DFT results

the gas-phase reaction Al2H2(CH3)4 → 2 AlH(CH3)2 by r²SCAN+rVV10//PBE0-D3(BJ) (remark: not checked against measurements) → ΔH$_{d}$ at 298 K (dissociation) 155.7 kJ mol⁻¹
gas-phase reaction [Al(SH)3]2 → 2 Al(SH)3 by ωB97M(2)//PBE0-D3(BJ) (remark: not checked against measurements) → enthalpy change of dissociation at 298 K 136.9 kJ mol⁻¹
gas-phase reaction [InCl2(OAc)]2 → 2 InCl2(OAc) by ωB97M(2)//PBE0-D3(BJ) (remark: not checked against measurements) → enthalpy change of dissociation at 298 K 103.3 kJ mol⁻¹
gas-phase reaction [Zn(NEtMe)2]2 → 2 Zn(NEtMe)2 by ωB97M(2)//PBE0-D3(BJ) (remark: not checked against measurements) → enthalpy change of dissociation at 298 K 168.1 kJ mol⁻¹
the gas-phase reaction [Sr(OEt)2]2 → 2 Sr(OEt)2 by ωB97M-V//PBE0-D3(BJ) (remark: not checked against measurements) → enthalpy change of dissociation at 298 K 244.0 kJ mol⁻¹, ΔG$_{rxn}$ at 298 K and 1 bar 182 kJ mol⁻¹, ΔG$_{rxn}$ at 500 K and 1 bar 137 kJ mol⁻¹, ΔG$_{rxn}$ at 700 K and 1 bar 92 kJ mol⁻¹
the gas-phase reaction [Ca(OiPr)2]2 → 2 Ca(OiPr)2 by ωB97M(2)//PBE0-D3(BJ) (remark: not checked against measurements) → enthalpy change of dissociation at 298 K 251.0 kJ mol⁻¹
the gas-phase reaction [BEtCl2]2 → 2 BEtCl2 by CCSD(T)//PBE0-D3(BJ) (remark: not checked against measurements; the dimer is a loose pair) → enthalpy change of dissociation at 298 K 15.1 kJ mol⁻¹
the gas-phase reaction [InMe2(vinyl)]2 → 2 InMe2(vinyl) by ωB97M-V//PBE0-D3(BJ) (remark: not checked against measurements) → enthalpy change of dissociation at 298 K 86.3 kJ mol⁻¹, ΔG$_{rxn}$ at 298 K and 1 bar 26 kJ mol⁻¹, ΔG$_{rxn}$ at 500 K and 1 bar -14 kJ mol⁻¹, ΔG$_{rxn}$ at 700 K and 1 bar -53 kJ mol⁻¹
the gas-phase reaction [MoBr4]2 → 2 MoBr4 by ωB97M(2)//PBE0-D3(BJ) (remark: not checked against measurements; a ground state's spin is unsure) → enthalpy change of dissociation at 298 K 56.1 kJ mol⁻¹
gas-phase reaction [YH3]2 → 2 YH3 by PBE0-D3(BJ) (remark: not checked against measurements) → enthalpy change of dissociation at 298 K 293.8 kJ mol⁻¹, reaction entropy at 298 K and 1 bar 192 J/(mol K)
gas-phase reaction [Zn(OiPr)2]2 → 2 Zn(OiPr)2 by r²SCAN-D4//PBE0-D3(BJ) (remark: not checked against measurements) → enthalpy change of dissociation at 298 K 169.3 kJ mol⁻¹
gas-phase reaction [TiH4]2 → 2 TiH4 by CCSD(T)//PBE0-D3(BJ) (remark: not checked against measurements) → enthalpy change of dissociation at 298 K 208.4 kJ mol⁻¹